DFT results

At the r2SCAN+rVV10 with HSE06 band edges level, the F_O defect in ilmenite SnTiO₃ shows a (1+/0) donor level above the valence band of 1.24 eV and a (1+/0) donor level below the conduction band of 0.65 eV.

At the r2SCAN with HSE06 band edges level, the N_S defect in Y₂S₃ (yttrium sulfide) (Pnma, orthorhombic) (4c (0.12, 0.25, 0.94)) shows a (1+/1-) transition level above the valence band of 0.93 eV and a (1+/1-) transition level below the conduction band of 0.52 eV.

According to HSE06 hybrid DFT, the N_O defect in calcium platinum tin oxide (Ca₂PtSnO₆) (P2₁/c, monoclinic) (4e site (0.14, 0.2, 0.45)) has a (0/1-) acceptor level above the valence band of 1.79 eV and a (0/1-) acceptor level below the conduction band of 0.96 eV.

At the HSE06 hybrid DFT level, the Hᵢ defect in olivine-type Mg₂GeSe₄ shows a (1+/1-) transition level above the valence band of 1.75 eV and a (1+/1-) transition level below the conduction band of 0.67 eV.